Simulation summary

| Formula | Space group | System | Method | Remark | Substitution energy E_sub [eV] |
|---|---|---|---|---|---|
| CrPd3Au2 | P2/m | Ag_Pd (next to 6 Au, 2 Cr and 4 Pd), 1 out of 12 | DFT (LDA) | doubtful: it includes the strain energy of another functional's geometry | 0.23 |
| Cd4HgS3Te2 | Cm | Sb_Te (site 1 of 2), 1 out of 6 | MACE-MPA-0 (machine-learned potential) | - | 1.36 |
| SrCuO2 | Cmcm | Hf substituting for Cu, 1 in 8 | DFT-PBEsol | - | -4.78 |
| MgZr6Sn | P-6m2 | Ta substituting for Zr (site 1 of 2), 1 in 18 | vdW-DF-C09 | doubtful: it includes the strain energy of another functional's geometry | 0.68 |
| TiCo4Au | F-43m | Cu substituting for Au, 1 in 4 | MS0 | doubtful: it includes the strain energy of another functional's geometry | 0.67 |
| LaScNiS3 | P21/m | Se substituting for S (4-fold site), 1 in 12 | DFT-PBEsol | - | 0.48 |
| Al5S8 | F-43m | C substituting for S (3-fold site), 1 in 32 | DFT-PBEsol | - | 1.55 |
| Ti5Si4 | P41212 | Zr substituting for Ti (14-fold site), 1 in 20 | PET-MAD-S 1.6 (machine-learned potential) | - | 0.57 |
| Mg3CrN4 | Pmn21 | C_N (site 2 of 3), 1 out of 16 | PET-OMat-S (machine-learned potential) | - | 3.69 |
| AgAl7 | R-3m | Ga substituting for Al (site 1 of 4), 1 in 28 | vdW-DF2 | doubtful: it includes the strain energy of another functional's geometry | 0.51 |
| K4Ru2OCl10 | I4/mmm | Te substituting for Cl (1-fold site), 1 in 20 | DFT-HSE06 | - | 1.13 |
| BaZnPb | P63/mmc | Cu_Zn, 1 out of 8 | optB88-vdW | doubtful: it includes the strain energy of another functional's geometry | 0.69 |